Calculated properties

According to r²SCAN+SOC, a neutral La antisite on the Zn site (4-fold site) in LaZn3Si (I4mm) (cell size N_atoms = 25) has a density of states within about 0.4 eV of the Fermi level of 0.318 states/eV per atom.